An O substitutional on N (O_N) (next to 6 Y) in yttrium aluminum nitride (Y3AlN4) [R-3m, #166] (1 out of 16) was studied in r2SCAN meta-GGA, where its ΔE_sub equals -3.07 eV. The (11-20) surface of Si2CGe [R3m, #160] (d_slab = 6.9 Å) was studied in GGA-PBE, where its γ_surf equals 0.53 J m-2. The (10-11) surface of CaAl2Si2-type BaCd2As2 [P-3m1, #164] (d_slab = 10.6 Å) was studied in GGA-PBEsol, where its ionisation energy equals 3.78 eV. A two-dimensional (2D) nanosheet of 6H-CdI2 [P-3m1, #164] (4 layers thick) was studied in PET-MAD-S 1.6+D3(BJ) (machine-learned potential), where its cleavage energy Ecl equals 0.23 J m-2. The (010) surface of hafnium titanium oxide (HfTiO4) [P21/m, #11] (d_slab = 5.5 Å) was studied in GGA-PBEsol (remark: doubtful: it includes the strain energy of another functional's geometry), where its γ_surf equals 1.28 J m-2. A sheet of In2PBr [Pmn21] (2 layers) was studied in DFT-LDA, where its cleavage energy Ecl equals 0.15 J m-2. A Cl substitutional on Se (Cl_Se) (site 2 of 3) in Ga4TeSe3 [P3m1, #156] (dopant: Cl, 3.7%) was studied in r2SCAN+D3(BJ)-ATM, where its calculated largest spacing between adjacent energy levels near the Fermi level equals 0.741 eV and its calculated energy gap between occupied and unoccupied states equals 0.000 eV. Within r2SCAN meta-GGA, the (100) surface of ferroelectric NaNO2 (d_slab = 7.1 Å) is found to have a γ_surf of 0.25 J m-2.